DFT results

At the r2SCAN ΔSCF on r2SCAN+rVV10 geometries level, an Al atom (in CH3Al; bonded to C, and to 3 O of the surface) of reacted AlMe3 (split into CH3Al (on O) and 2 × CH3 (on Al)) on clean (0001)-oriented α-Al2O3 surface (coverage = 0.73/nm2) (remark: its lab check passed, but had no case like this; its calibration, in a metal, may not carry over; other products may be lower) shows a core-level Al 2p3/2 binding energy (from the vacuum level of the adsorbate-free surface, calibrated to one measured line) of 78.87 eV.
At the PBEsol ΔSCF on r2SCAN+rVV10 geometries level, a surface Al atom (bonded to 6 Ru and 2 Al, and to F of the adsorbate; 0.1 Å above the adsorbate-free surface's top heavy atom; one of 2 alike) beside intact adsorbed MoF6 on bare RuAl (110) substrate (coverage = 1.00/nm2) (remark: its lab check passed, but had no case like this; partly dissociated, with a bond stretched by over 18%; its calibration, in a metal, may not carry over; at best metastable, as a reacted form is lower) shows a core-level Al 2p3/2 binding energy (from the Fermi level, calibrated to one measured line) of 72.41 eV.
At the r2SCAN ΔSCF on r2SCAN+rVV10 geometries level, a surface Al atom (bonded to 6 Ni and 4 Al, and to Mg of the adsorbate; 0.1 Å below the adsorbate-free surface's top heavy atom) beside intact adsorbed MgCp2 on bare NiAl (110) substrate (coverage = 1.08/nm2) (remark: its lab check passed, but had no case like this; partly dissociated, with a bond stretched by over 18%; its calibration, in a metal, may not carry over) shows a core-level Al 2p3/2 binding energy (from the Fermi level, calibrated to one measured line) of 72.28 eV.